FeAlSi2 in Cmcm by vdW-DF-cx (remark: doubtful: it includes the strain energy of another functional's geometry) -> enthalpy of formation -0.3 eV per atom
YSi2 in P6/mmm, +1% uniaxial strain along [0001] by LDA+SOC -> D(E) averaged from about 0.2 eV below to about 0.2 eV above EF 0.583 states/eV per atom, average electron speed at the Fermi level 6.997 10⁵ m/s